First-principles data

At the MACE-MPA-0 (machine-learned potential) level, the magnesium cadmium mercury telluride Mg4CdHgTe6 (P1) shows a min. optical phonon freq. at Γ (imag. as negative) of 27.38 cm-1.

At the MACE-MPA-0 (machine-learned potential) level, BaCa2Al (Cmcm) (remark: doubtful: it relaxed to a cell whose proportions differ from the given one's by over 8%) shows a min. optical phonon freq. at Γ (imag. as negative) of 47.04 cm-1.

According to MACE-MPA-0 (machine-learned potential), the rhenium oxide ReO3 (P6/mmm) (in the WO3 lattice) has a min. optical phonon freq. at Γ (imag. as negative) of 149.5 cm-1.

According to vdW-DF2, the silver copper fluoride Ag3CuF8 (R-3m) has a min. optical phonon freq. at Γ (imag. as negative) of 37.02 cm-1.

According to r2SCAN+D3(BJ), C4H11NO2 (P21/c) (P = 4.5 GPa) has a min. optical phonon freq. at Γ (imag. as negative) of 87.63 cm-1.

At the MACE-MPA-0 (machine-learned potential) level, the gadolinium gallium oxide GdGaO3 (Pm-3m) shows a min. optical phonon freq. at Γ (imag. as negative) of -115.9 cm-1.

At the PET-OMat-S (machine-learned potential) level, intermetallic La2PdGa3 (Fmmm) shows a min. optical phonon freq. at Γ (imag. as negative) of 15.02 cm-1.

According to rVV10, TaW3S4Se4 (Imm2) has a min. optical phonon freq. at Γ (imag. as negative) of 19.80 cm-1.

At the PBEsol level, the tungsten tantalum carbide W2Ta2C3 (C2/m) shows a min. optical phonon freq. at Γ (imag. as negative) of 114.3 cm-1.

At the PBEsol level, intermetallic MoPtCo (Cmmm) shows a min. optical phonon freq. at Γ (imag. as negative) of 106.7 cm-1.

At the MACE-MPA-0 (machine-learned potential) level, ordered AlP0.4Sb0.6 (Imm2) shows a min. optical phonon freq. at Γ (imag. as negative) of 57.71 cm-1.

According to PET-OMAD-S (machine-learned potential), ordered Ga0.4Al0.6As (Cm) has a min. optical phonon freq. at Γ (imag. as negative) of 66.00 cm-1.

According to r2SCAN+D3(BJ), ordered GaSe0.5S0.5 (R3m) (+1% equibiaxial strain in (0001)) has a min. optical phonon freq. at Γ (imag. as negative) of 73.59 cm-1.

At the PET-OMat-S (machine-learned potential) level, ordered K2CuP0.5Sb0.5 (Amm2) shows a min. optical phonon freq. at Γ (imag. as negative) of 61.43 cm-1.

At the MACE-MPA-0 (machine-learned potential) level, intermetallic BaCuZn2 (R3m) shows a min. optical phonon freq. at Γ (imag. as negative) of 45.81 cm-1.

At the CHGNet 0.3.0 (machine-learned potential) level, BaGeV2O8 (P-3m1) shows a min. optical phonon freq. at Γ (imag. as negative) of -59.77 cm-1.